MnNi5, (10-10) film, ~7 Å slab cut parallel to the {11-20} planes of the hexagonal parent structure | BLYP | electron work function: 4.30 eV
MgZr5Zn4 (P4/mmm), (101) surface, 13.0 Å film | r2SCAN | electron work function: 3.90 eV
CoNbSi (P4/nmm, no. 129), (001) slab, d_slab = 12.3 Å | vdW-DF-cx | electron work function: 3.54 eV
Co2Mg3Y2 (Cmmm, no. 65), (100) slab, d_slab = 9.3 Å | PBEsol | electron work function: 3.37 eV
BiNbZr3, (001) film, ≈11-Å-thick layer with the outermost Bi substituted by As, indices in the ordered crystal's lattice basis | PBEsol | electron work function: 3.94 eV
Al4Fe3Mn2, (10-10) film, ≈14-Å-thick layer with the outermost Al substituted by Ga, indices in the ordered crystal's lattice basis | PBEsol | electron work function: 4.34 eV
BCCuY (P4/nmm, no. 129), (100) slab, d_slab = 8.9 Å | r2SCAN | electron work function: 3.67 eV
Ni2B (Fm-3m), (111) surface, 8.3 Å film | r2SCAN+rVV10 | electron work function: 4.70 eV